{"formula": "BaZrTe3", "sg": "P63/mmc", "xc": "DFT (PBE)", "density of states within about 0.2 eV of the Fermi level [states/eV per atom]": 0.394, "elastic constant C11 [GPa]": 45.70, "elastic constant C12 [GPa]": 33.30, "elastic constant C13 [GPa]": 15.85, "elastic constant C33 [GPa]": 58.34, "elastic constant C44 [GPa]": -13.81}